First-principles data

CH3|Si2|H at +0.7% strain with 8.5×10¹² electrons per cm² was studied in LDA (charged gate), where its bandgap Stark shift equals -2 meV, its gate bias voltage equals 2.18 V and its SiO₂-equivalent thickness of the total gate capacitance equals 1.65 nm.
Rh3Te4 (space group C2/m) was studied in DFT (r2SCAN), where its calculated density equals 8.75 g/cm3, its energy above the convex hull of competing phases equals -1 meV per atom, its cohesive energy E_c equals 4.06 eV per atom and its N(E_F) equals 0.41 per eV per atom.
Within DFT (r2SCAN), the (0 1 1) facet of ReIr (space group Pmma) is found to have a vacuum work function of 5.01 eV.
Within DFT (r2SCAN), TcAuAl₂ (space group P4/mmm) is found to have a net magnetization of 0.00 Bohr magnetons per atom.
Within DFT (r2SCAN), NaAu2 (space group Fd-3m) is found to have a formation enthalpy of -0.39 eV per atom.
The (0 1 0) facet of LuTi₂Si (space group Cmcm) was studied in DFT (r2SCAN), where its surface energy γ equals 1.01 J m-2.
Within PET-MAD, on a structure that it relaxed and DFT didn't, the (1 1 0) facet of B2 ZrRu is found to have a MLIP adsorption energy E_ads of N at the MLIP-relaxed geometry of -1.40 eV.
Measurements on ZnSiP2 (I-42d) find a band gap of 2.07 eV (chalcopyrite, pseudodirect). Within hybrid DFT (HSE06), chalcopyrite-type ZnSiP₂ is found to have a calculated band gap E_g of 2.00 eV.